Calculations on BeGeP2 in I-42d ([001] axis strained uniaxially by +1.5%) with GGA-PBEsol yield a softest optical mode frequency at q = 0 (negative if unstable) of 132.2 1/cm.

With PET-OMat-S (machine-learned potential), we obtain for CrTa2N3 in P-6 a softest optical mode frequency at q = 0 (negative if unstable) of 138.4 1/cm.

Calculations on ordered CdS0.2Se0.8 in R3m with GGA-PBEsol yield a softest optical mode frequency at q = 0 (negative if unstable) of 24.42 1/cm.

With PET-OMAD-S+D3(BJ) (machine-learned potential), we obtain for Ga8N5P3 in P3m1 a softest optical mode frequency at q = 0 (negative if unstable) of 39.67 1/cm.

With GGA-PBEsol, we obtain for titanium orthosilicate in Cmmm ((010)-plane biaxial strain: -0.75%) a softest optical mode frequency at q = 0 (negative if unstable) of 137.0 1/cm.

With r2SCAN+D3(BJ), we obtain for Sn2GeSe6 in P-31m ((0001)-plane biaxial strain: +1.2%) a softest optical mode frequency at q = 0 (negative if unstable) of 57.75 1/cm.

With SevenNet-0 (machine-learned potential), we obtain for ordered Cd0.5Zn0.5S0.5Se0.5 in P3m1 a softest optical mode frequency at q = 0 (negative if unstable) of 47.83 1/cm.

With GGA-PBEsol, we obtain for lanthanum yttrium sulfide in P3m1 ([11-20] axis strained uniaxially by +1%) a softest optical mode frequency at q = 0 (negative if unstable) of 83.25 1/cm.